First-principles data

With r2SCAN+rVV10+SOC, we obtain for Sn3TeS3Se2 in P3m1 a density of electronic states g(E) within roughly 0.2 eV on either side of the Fermi level of 0.133 states/eV per atom.